First-principles data

[r2SCAN] ZnAl2 (space group Pnma): zz component of the Zn electric-field-gradient tensor in its principal axis system = -0.66 ×10²¹ V/m², Zn quadrupolar asymmetry parameter η_Q = 0.24, magnitude of C_Q(Zn) = 1.93 MHz, highest Zn NQR frequency = 0.574 MHz
[r2SCAN] BaSrBiO4 (space group I4mm): reflectivity for light of wavelength 450 nm = 15 %, reflectivity for light of wavelength 550 nm = 9 %, reflectivity for light of wavelength 633 nm = 6 %, reflectivity for light of wavelength 650 nm = 6 %
[r2SCAN] In2ZnMg9 (space group P4/mmm): Zn 3d contribution to N(E_F) in states per eV per Zn atom = 0.005, In 5s contribution to N(E_F) in states per eV per In atom = 0.065, In 5p contribution to N(E_F) in states per eV per In atom = 0.63
[r2SCAN+rVV10] C16H28MnN10O10 (space group P-1): calculated energy band gap = 2.43 eV